DFT results

When a LuAgTe$_{2}$(100) slab [P-42$_{1}$m, #113] (6.9 Å film) is calculated with WC, the ionisation energy is 5.45 eV.

When a SnGe$_{2}$SeTe$_{2}$(010) slab [Cm, #8] (6.3 Å film) is calculated with LDA, the ionisation energy is 4.80 eV.

When a PdZnF$_{6}$(11-20) slab [R-3, #148] (12.5 Å film) is calculated with TASK, the ionisation energy is 8.89 eV.

We ran LDA on a Cd$_{2}$CuP$_{2}$O$_{8}$(001) slab [P-1, #2] (19.5 Å film) and found that its ionisation energy is 6.83 eV.

We ran rVV10 on a nanosheet of SrCaI$_{4}$ [P2/m, #10] (2 layers) and found that its ionisation energy is 6.71 eV.

We ran r2SCAN on the (100) surface of ScTiTaO6 [P42nm] (7.1 Å film) and found that its ionisation energy is 8.10 eV.

When a Ca$_{2}$LaBiO$_{6}$(11-20) slab [R-3, #148] (12.0 Å film) is calculated with PBEsol+D3(BJ), the ionisation energy is 5.36 eV.

When a nanosheet of BiAsSe$_{3}$ is calculated with SCAN+rVV10 (remark: doubtful), the ionisation energy is 5.97 eV.

When the (11-20) surface of CsBr3 [R-3m] (9.6 Å film) is calculated with HSE06, the ionisation energy is 6.96 eV.

We ran HSE06 on the (100) surface of LiFeO3 [Pnna] (9.5 Å film) (remark: not the ground state) and found that its ionisation energy is 7.68 eV.

When a nanosheet of Sn$_{3}$ZnO$_{4}$ [Amm2, #38] (2 layers) is calculated with r2SCAN+D3(BJ) (remark: doubtful), the ionisation energy is 4.40 eV.

We ran HSE12s on a CdZn$_{3}$S$_{3}$Te(010) slab [Cm, #8] (4.0 Å film) and found that its ionisation energy is 6.70 eV.